| Crystal | System | Method | Remark | ΔE(TS2, H transfer) relative to separated reactants [kJ/mol] | Electronic energy of the third transition state relative to the separated reactants (Sb-O forms, Al-Sb breaks, O-O breaks and H transfer) [kJ/mol] |
|---|---|---|---|---|---|
| the aqueous oxidation of the Al-Sb bond of Al(OH)2(H2O)-SbH2 (a cluster model of AlSb) by H2O2 | 3 further explicit waters, etchant at 1 mol/L, multistep oxidation | ωB97M-V/SMD//B3LYP-D4 | this method missed its lab check; includes the metal's uptake of water; the metal may hold too few waters | -27.7 | -28.4 |